BaCu4As2(10-11) surface (R-3m), top layer Cu, then As / r2SCAN / specific surface energy 0.69 J/m^2
V2P5O16 (P2/c) / r2SCAN / net magnetization 0.13 Bohr magnetons per atom
MoN (P63/mmc), dilute F solute on N's site / r2SCAN / ΔH_soln (at solute saturation) 2.84 eV / relaxation volume ΔV_rel 6.2 Å³ per solute atom
FeSi4P4 (P1), N on P's site, site 1a at 0.76 0.64 0.56, in the growth that favours it most / r2SCAN with HSE06 band edges / formation energy in the 0 charge state with the Fermi level at the valence band maximum 2.01 eV / formation energy in the -1 charge state with the Fermi level at the valence band maximum 4.04 eV / formation energy in the -2 charge state with the Fermi level at the valence band maximum 5.97 eV
SrPdTeO6 (P312), (11-20) surface, ending in half a plane of O over half a plane of O and O / r2SCAN / energy of occupied surface states above the valence band maximum 0.27 eV / E_CBM − ESS (lowest unoccupied surface state) 1.43 eV / isotropic part of the surface stress tensor (positive for tension) -0.1 N/m
Sr(SCN)2 (C2/c), interstitial hydrogen atom, under the most favorable growth conditions for the defect / r2SCAN with HSE06 band edges / formation energy in the +1 charge state with the Fermi level at the valence band maximum -0.26 eV / formation energy in the 0 charge state with the Fermi level at the valence band maximum 2.04 eV / formation energy in the -1 charge state with the Fermi level at the valence band maximum 4.62 eV
Ag3InGa2Se6 (I-4), gallium vacancy, 2b lattice site, (x, y, z) = (0, 0, 0.5), growth limit where this defect forms most easily / r2SCAN+rVV10 with HSE06 band edges / formation energy in the +3 charge state with the Fermi level at the valence band maximum 2.15 eV / formation energy in the +2 charge state with the Fermi level at the valence band maximum 2.06 eV / formation energy in the 0 charge state with the Fermi level at the valence band maximum 2.21 eV / formation energy in the -1 charge state with the Fermi level at the valence band maximum 2.43 eV / formation energy in the -2 charge state with the Fermi level at the valence band maximum 3.21 eV / formation energy in the -3 charge state with the Fermi level at the valence band maximum 4.30 eV
zircon-type ScAsO4, silicon at the arsenic position, under the most favorable growth conditions for the defect / r2SCAN with HSE06 band edges (remark: further charges may be stable) / formation energy in the +1 charge state with the Fermi level at the valence band maximum 2.17 eV / formation energy in the 0 charge state with the Fermi level at the valence band maximum 1.89 eV / formation energy in the -1 charge state with the Fermi level at the valence band maximum 3.31 eV